First-principles data

| Compound | Space group | System | Method | Computed band gap [eV] |
|---|---|---|---|---|
| V7Co | I4/mmm | (100) surface, 4.1 Å film | HSE06 hybrid DFT | 0.0 |
| NaSO4 (0 0 1) surface | P-1 | 17.3 Å film | HISS | 8.0 |